{"compound": "parallel-plate capacitor of wurtzite-type Ga₀.₆₇Sc₀.₃₃N(0001) with both Ag(111) plates grounded", "system": "film: 8 cation layers, single domain, alloy ordering: zigzag minority-cation chains, electrodes: FCC Ag strained to film, interfaces: abrupt", "method": "LDA on r²SCAN+rVV10 geometries", "remark": "not checked against measurements", "through-thickness electric field in the film (positive along P, negative against it) [MV/cm]": -4.0}
{"compound": "fluorinated wurtzite ZnO (101̄0) surface with an F coverage of 11.9 nm⁻²", "system": "ligand transfer F* + SiBr(CH3)3 → Br* + SiF(CH3)3, which hands Br to a top Zn atom (originally bonded to 4 F and 1 O), 1.34 nm² supercell", "method": "rev-vdW-DF2//r²SCAN+rVV10", "remark": "r2SCAN+rVV10 missed its lab check on barriers; the barrier may be largely the molecule's release from another site; the surface is metastable, as it has a lower form", "intrinsic barrier from the adsorbed state [eV]": 0.71, "E_TS − E_separated reactants [eV]": 0.02, "E_TS − E_products(ads) [eV]": 1.06}
{"compound": "a single In adatom at an A step (with a square microfacet) of Ni(111)", "method": "RPBE", "remark": "the same calculation in r2SCAN+rVV10 missed its lab check on barriers", "diffusion barrier for hops on the terrace above the step [eV]": 0.031, "energy barrier for hops parallel to the step, at its lower edge [eV]": 0.152, "step-descent barrier by hopping, from the upper step edge [eV]": 0.204, "saddle-point energy for hopping down the step relative to the terrace-diffusion saddle point [eV]": 0.218, "step-descent barrier by exchange, from the upper step edge [eV]": 0.684, "additional step-edge barrier for exchange descent, taken as descent saddle energy minus terrace saddle energy [eV]": 0.697}
{"compound": "ligand redistribution Ga(CH₃)₃(g) + SiCl(CH₃)₃(g) → Ga(CH₃)₂Cl(g) + Si(CH₃)₄(g)", "method": "ωB97X-D3(BJ)", "molar activation entropy from infinitely separated reactants along the singlet reaction path at 1 bar and 298 K [J/(mol K)]": -188.7, "ZPE correction to the singlet barrier height measured from the isolated reactants [kJ/mol]": 9.4}